DFT results

[PBE+D3(BJ)] CrO3 (space group Ama2), +1.6% biaxial strain in the (010) plane: longest Cr–neighbour distance in the first coordination sphere = 1.761 Å, relative change in the (010) interplanar spacing = -1.654 %
[vdW-DF2] In3P2As (space group I-4m2): calculated electronic band gap = 0.00 eV
[r²SCAN] Ti3V2N5 (space group Immm), -1.5% uniaxial strain along [100], other dimensions held: mean nearest-neighbour distance = 2.068 Å, distance from vanadium to the closest atom in its first coordination shell = 2.067 Å, longest V–neighbour distance in the first coordination sphere = 2.094 Å
[PET-OMAD-S+D3(BJ) (machine-learned potential)] Al4In3P3As4 (space group R3m): volume = 23.3 Å^3/atom
[r²SCAN+D4] CuLaO3 (space group R-3c): density of states within about 0.2 eV of the Fermi energy = 0.258 states/eV per atom
[SevenNet-0 (machine-learned potential)] MnNd2O4 (space group I4/mmm) (remark: doubtful: it relaxed to a cell whose proportions differ from the given one's by over 8%): bulk elastic modulus = 122 GPa
[GGA-PBE] Zr2BiLiO6 (space group C2/m): calculated smallest valence-to-conduction band gap at the same k-point = 2.760 eV
[r²SCAN] ordered ScIn0.5Al0.5O3 (space group R3), +2% biaxial strain in the (0001) plane, other dimensions held: average of the two in-plane principal stresses (tension taken as positive) = 9.638 GPa